Simulation summary

r2SCAN+rVV10 predicts that Sn(100) on Y2Si2O7(111) (thortveitite structure) has an interfacial distance of 2.37 angstrom.

r2SCAN+rVV10 predicts that Cu(111) on ZnF2(110) (rutile structure) has an interfacial distance of 1.89 angstrom.

r2SCAN+rVV10 gives K(110) on top of Sr-terminated orthorhombic perovskite-type SrZrO3(101) an interfacial distance of 2.70 angstrom.

r2SCAN+rVV10 gives Ir(001) on top of ZrO2(101) (tetragonal zirconia type) an interfacial distance of 1.56 angstrom.

r2SCAN+rVV10 predicts that Fe(110) on top of Si3N4(10−10) (α-silicon nitride type) has an interfacial distance of 1.77 angstrom.

r2SCAN+rVV10 gives Pd(111) on top of monoclinic tungsten trioxide-type WO3(001) an interfacial distance of 1.65 angstrom.

r2SCAN+rVV10 predicts that Al3Sc(111) on top of fluorite-type BaF2(111) has an interfacial distance of 2.11 angstrom.

r2SCAN+rVV10 predicts that Ni(111) on ScPO4(100) (zircon structure) has an interfacial distance of 1.95 angstrom.

r2SCAN+rVV10 predicts that Os(0001) on top of rock salt-type CaO(001) has an interfacial distance of 2.47 angstrom.

r2SCAN+rVV10 predicts that Cu(111) on top of olivine-type Mg2SiO4(100) has an interfacial distance of 2.19 angstrom.

r2SCAN+rVV10 predicts that Y(0001) on top of wurtzite-type BeO(10−10) has an interfacial distance of 2.49 angstrom.

r2SCAN+rVV10 predicts that Au(111) on top of β-YF3-type YF3(001) has an interfacial distance of 2.46 angstrom.